{"compound": "near-interface N_O plus F in an a-Al₂O₃/a-InGaZnO₄ stack", "system": "2.5 Å into the amorphous InGaZnO4 from interface 1", "method": "HSE06", "remark": "one site in one model; includes a wider rearrangement of the stack; an unsure charge correction; not checked against measurements", "F binding energy relative to interstitial F 6.3 Å into a-InGaZnO₄, positive if bound, EF at the VBM of a-InGaZnO₄ [eV]": 0.56, "E_bind (> 0 if bound) relative to interstitial F 6.3 Å into amorphous InGaZnO₄, EF at mid-gap (a-InGaZnO₄) [eV]": 0.56, "EB, positive when bound, relative to interstitial F 6.3 Å deep in amorphous InGaZnO₄, EF = E_CBM of amorphous InGaZnO₄ [eV]": 0.44}